First-principles data

Formula	Symmetry	System	Functional	Remark	Result
rock-salt MgO	-	Co(i) diffusion, neutral charge state, unpaired electrons: 1	r2SCAN meta-GGA	this method missed its lab check	activation energy for 3D migration 0.10 eV
CdTe	F-43m	H migration by the interstitial mechanism, zinc-blende, charge +1	r2SCAN meta-GGA	-	migration barrier for 3D diffusion 0.55 eV
tetragonal TiSrO3	I4/mcm	As(i) diffusion, 5+ charge state	HSE06 hybrid DFT	-	migration barrier for 3D diffusion 1.89 eV
diamond-cubic Si	Fd-3m	W(i) diffusion, 1+ charge state, unpaired electrons: 1	r2SCAN meta-GGA	If the spin changes on the way, to 3 unpaired electrons, the barrier in r2SCAN could be as low as 2.05 eV; If the spin changes on the way, to 3 unpaired electrons, the barrier in HSE06 could be as low as 1.92 eV	migration barrier for 3D diffusion 2.16 eV